Computed values

| Compound | Theory | Remark | Reaction enthalpy ΔHr (298 K) [kJ/mol] | Molar Gibbs energy change on reaction at 100 °C and a pressure of 1 bar [kJ/mol] | Molar Gibbs energy change on reaction at 200 °C and a pressure of 1 bar [kJ/mol] | Molar Gibbs energy change on reaction at 300 °C and a pressure of 1 bar [kJ/mol] | Molar Gibbs energy change on reaction at 400 °C and a pressure of 1 bar [kJ/mol] |
|---|---|---|---|---|---|---|---|
| gas-phase formation of Zr(OH)3F and HF from Zr(OH)2F2 and H2O by protonolysis | ωB97M-V//ωB97X-D3(BJ) | this method missed its lab check on transition metals' reaction enthalpies | 50.9 | 49.9 | 49.5 | 48.8 | 48.1 |